| compound | symmetry | system | theory | remark | result |
|---|---|---|---|---|---|
| tetragonal SrTiO3 | I4/mcm | Cr on Ti's site, charge -1, spin 3/2, about C1 symmetry, nucleus: Ti with 6 O at 1.86 to 2.05 Å, 3.84 Å from the atom with the most spin, mean of 3 alike | HSE | not checked against measurements; some of the distortion may be the host's own; its structure isn't quite that of the measured centre | ⁴⁷Ti quadrupolar coupling constant 3.47 MHz; EFG asymmetry parameter η 0.34 |
| 4H-SiC | P63mc | P on C's site next to Ti on Si's site, 4H polytype, charge 0, spin 1/2, on the quasi-cubic site of C and the quasi-cubic site of Si, about Cs symmetry, nucleus: Ti with 4 C at 1.97 to 2.40 Å, 1 P at 2.36 Å and 1 Si at 2.63 Å, part of the defect and with the most spin | r2SCAN on HSE06 geometries | not checked against measurements; not fully relaxed | ⁴⁷Ti quadrupolar coupling constant -17.8 MHz |